compound & symmetry & case & method & remark & result \\
\hline
MgCd$_7$Ga & Fmm2, no. 42 & - & WC & - & electronic density of states near the Fermi level (within about 0.4 eV) 0.344 states/eV per atom \\
Ga$_2$AlNAs$_2$ & Cm, no. 8 & point defect Va$_{As}^{0}$ (next to 1 Al and 3 Ga), calculated in a cell of 36 atoms & r2SCAN+D4 & - & electronic density of states near the Fermi level (within about 0.4 eV) 0.089 states/eV per atom \\
MgGa$_5$ & R32, no. 155 & - & PBEsol & doubtful & electronic density of states near the Fermi level (within about 0.4 eV) 0.350 states/eV per atom \\
Y$_3$Pd$_2$Cu & P$\bar{3}$m1, no. 164 & point defect Fe$_{Pd}$ (site 3 of 3), 1 out of 12 & PBEsol & - & electronic density of states near the Fermi level (within about 0.4 eV) 0.698 states/eV per atom; spin polarization ratio near the Fermi energy -2.67 %; total magnetic moment per cell 0.526 μB; maximum local spin moment 0.796 μB \\
HfZrCN & P4mm & Sn substituting for Zr (next to 2 C and 4 N), 1 in 12 & optB88-vdW & - & electronic density of states near the Fermi level (within about 0.4 eV) 0.237 states/eV per atom \\
CsGaP & Immm, no. 71 & point defect Si$_{P}$, 1 out of 10 & HSE03 & - & electronic density of states near the Fermi level (within about 0.4 eV) 0.193 states/eV per atom \\
PdNi$_2$Si$_2$ & P4/mbm, no. 127 & - & r2SCAN & - & electronic density of states near the Fermi level (within about 0.4 eV) 0.164 states/eV per atom \\
Ti$_2$TaMo$_3$ & P3m1, no. 156 & - & TASK & - & electronic density of states near the Fermi level (within about 0.4 eV) 0.886 states/eV per atom \\